Simulation summary

Q: What does r2SCAN meta-GGA give for indium incorporated on the palladium sublattice (site 3 of 3) in YPd₆Cu₆ (C2/m) (1 out of 12)?
A: The density of electronic states g(E) within roughly 0.4 eV on either side of the Fermi level is 0.344 states/eV per atom.

Q: What does DFT (PBEsol) give for MnFe₆Ga (P-6m2) (remark: doubtful)?
A: The density of electronic states g(E) within roughly 0.4 eV on either side of the Fermi level is 1.027 states/eV per atom, the spin polarisation near the Fermi level is 1.61 % and the highest spin moment of any atom is 2.499 Bohr magnetons.

Task: estimate the r2SCAN meta-GGA result for the neutral arsenic vacancy (site 1 of 3) in Sr₂MgCu₃As₄ (P-4m2) (40-atom supercell).
Answer: density of electronic states g(E) within roughly 0.4 eV on either side of the Fermi level 0.154 states/eV per atom

Q: What does N12 give for Nb₃N (Pnma)?
A: The density of electronic states g(E) within roughly 0.4 eV on either side of the Fermi level is 0.552 states/eV per atom.

Q: What does r2SCAN+SOC give for the neutral indium self-interstitial in ZrPdIn₅ (P4/mmm) (28-atom supercell)?
A: The density of electronic states g(E) within roughly 0.4 eV on either side of the Fermi level is 0.466 states/eV per atom.

Task: estimate the DFT (PBEsol) result for Co substituting for Al in Sc6Al2CN (I4/mmm) (1 in 6).
Answer: density of electronic states g(E) within roughly 0.4 eV on either side of the Fermi level 0.573 states/eV per atom, spin polarisation near the Fermi level -7.79 %, net spin magnetisation per cell 1.196 Bohr magnetons and highest spin moment of any atom 1.334 Bohr magnetons

Q: What does rVV10 give for TiW2NbSe8 (P-6m2)?
A: The density of electronic states g(E) within roughly 0.4 eV on either side of the Fermi level is 0.397 states/eV per atom.

Q: What does r2SCAN meta-GGA give for lead incorporated on the iridium sublattice (site 4 of 4) in monoclinic barium iridium trioxide (C2/m) (1 out of 6)?
A: The density of electronic states g(E) within roughly 0.4 eV on either side of the Fermi level is 0.358 states/eV per atom, the spin polarisation near the Fermi level is -27.23 %, the net spin magnetisation per cell is 2.922 Bohr magnetons and the highest spin moment of any atom is 0.704 Bohr magnetons.

Q: What does MS0 give for AgCu4Bi (F-43m) (remark: doubtful)?
A: The density of electronic states g(E) within roughly 0.4 eV on either side of the Fermi level is 0.235 states/eV per atom.

Q: What does optB88-vdW give for CoAl₃ (P6₃/mmc)?
A: The density of electronic states g(E) within roughly 0.4 eV on either side of the Fermi level is 0.221 states/eV per atom.

Task: estimate the DFT (PBEsol) result for neutral helium at an interstitial site in NiCu₃ (C2/m) (32-atom supercell) (remark: doubtful: it relaxed to a cell whose proportions differ from the given one's by over 8%).
Answer: density of electronic states g(E) within roughly 0.4 eV on either side of the Fermi level 0.476 states/eV per atom

Task: estimate the OFR2 result for nitrogen incorporated on the selenium sublattice (6-fold site) in Ti₃Se₄ (P6₃/m) (12.5% N-doped).
Answer: density of electronic states g(E) within roughly 0.4 eV on either side of the Fermi level 0.649 states/eV per atom

Q: What does DFT (PBEsol) give for the neutral rubidium vacancy in RbMnAs (P4/nmm) (24-atom supercell)?
A: The density of electronic states g(E) within roughly 0.4 eV on either side of the Fermi level is 0.530 states/eV per atom, the net spin magnetisation per cell is 0.000 Bohr magnetons and the highest spin moment of any atom is 3.221 Bohr magnetons.

Q: What does HSE06 hybrid DFT give for Ba₂SrGe₆ (Immm)?
A: The density of electronic states g(E) within roughly 0.4 eV on either side of the Fermi level is 0.257 states/eV per atom.

Q: What does r2SCAN-L give for neutral antisite calcium on the magnesium sublattice (site 4 of 5) in CaMg₁₄Zr (P4/mmm) (32-atom supercell)?
A: The density of electronic states g(E) within roughly 0.4 eV on either side of the Fermi level is 0.594 states/eV per atom.

Q: What does TM give for nitrogen incorporated on the oxygen sublattice in pyrite iridium(IV) oxide (1 out of 16)?
A: The density of electronic states g(E) within roughly 0.4 eV on either side of the Fermi level is 0.554 states/eV per atom.

Q: What does DFT (PBEsol) give for Zr2ZnSi (C2)?
A: The density of electronic states g(E) within roughly 0.4 eV on either side of the Fermi level is 0.669 states/eV per atom.

Q: What does DFT (PBEsol) give for La₂Pt₃ZnSn₄ (P-4m2)?
A: The density of electronic states g(E) within roughly 0.4 eV on either side of the Fermi level is 0.404 states/eV per atom.

Task: estimate the DFT-LDA result for copper incorporated on the iron sublattice in FeRhNi₂ (P4/mmm) (25% Cu-doped).
Answer: density of electronic states g(E) within roughly 0.4 eV on either side of the Fermi level 1.315 states/eV per atom, spin polarisation near the Fermi level -4.64 %, net spin magnetisation per cell 13.48 Bohr magnetons and highest spin moment of any atom 2.603 Bohr magnetons

Task: estimate the BEEF-vdW result for Cu substituting for Ni in NiAl3 (Pmmm) (1 in 8).
Answer: density of electronic states g(E) within roughly 0.4 eV on either side of the Fermi level 0.394 states/eV per atom

Q: What does OFR2 give for W substituting for Rh in L12 TaRh3 (Pm-3m) (1 in 24)?
A: The density of electronic states g(E) within roughly 0.4 eV on either side of the Fermi level is 0.609 states/eV per atom.

Task: estimate the r2SCAN+rVV10 result for the neutral molybdenum self-interstitial in MoReS₃Te (Pm) (24-atom supercell).
Answer: density of electronic states g(E) within roughly 0.4 eV on either side of the Fermi level 0.471 states/eV per atom

Q: What does vdW-DF-cx give for Se substituting for S (site 4 of 4) in Sc5S7 (C2/m) (1 in 21)?
A: The density of electronic states g(E) within roughly 0.4 eV on either side of the Fermi level is 0.258 states/eV per atom.

Task: estimate the r2SCAN+rVV10 result for a neutral Mo vacancy in Ti2WMoTe8 (P-6m2) (48-atom cell).
Answer: density of electronic states g(E) within roughly 0.4 eV on either side of the Fermi level 0.464 states/eV per atom

Task: estimate the HSE06+D3(BJ) result for selenium incorporated on the sulfur sublattice (site 2 of 8) in Hf₄ZrS₈Te₂ (P3m1) (1 out of 24).
Answer: density of electronic states g(E) within roughly 0.4 eV on either side of the Fermi level 0.168 states/eV per atom

Q: What does r2SCAN+D4+SOC give for gallium incorporated on the indium sublattice in Ag₅In (R32) (1 out of 4)?
A: The density of electronic states g(E) within roughly 0.4 eV on either side of the Fermi level is 0.253 states/eV per atom.

Q: What does DFT (PBEsol) give for tin incorporated on the copper sublattice (site 1 of 2) in tetragonal Cu₃AsS₄ (1 out of 12)?
A: The density of electronic states g(E) within roughly 0.4 eV on either side of the Fermi level is 0.393 states/eV per atom.

Task: estimate the HSE06 hybrid DFT result for silicon incorporated on the aluminum sublattice in Sr₂PdZnAl₆ (R-3) (1 out of 24).
Answer: density of electronic states g(E) within roughly 0.4 eV on either side of the Fermi level 0.247 states/eV per atom

Q: What does r2SCAN+SOC give for the neutral tellurium vacancy in Y₃AsTe₂ (P-3m1) (54-atom supercell)?
A: The density of electronic states g(E) within roughly 0.4 eV on either side of the Fermi level is 0.470 states/eV per atom.

Task: estimate the HSE12s result for Hf₇PdN₈ (Cm) (pair in the close arrangement).
Answer: density of electronic states g(E) within roughly 0.4 eV on either side of the Fermi level 0.183 states/eV per atom

Q: What does DFT (PBEsol) give for the neutral titanium vacancy in Ti₄MnSe₈ (I-4m2) (26-atom supercell)?
A: The density of electronic states g(E) within roughly 0.4 eV on either side of the Fermi level is 0.388 states/eV per atom, the spin polarisation near the Fermi level is 27.95 %, the net spin magnetisation per cell is 9.749 Bohr magnetons and the highest spin moment of any atom is 3.869 Bohr magnetons.

Q: What does DFT-LDA give for neutral antisite vanadium on the molybdenum sublattice in V₅Mo (P-3m1) (36-atom supercell)?
A: The density of electronic states g(E) within roughly 0.4 eV on either side of the Fermi level is 1.458 states/eV per atom.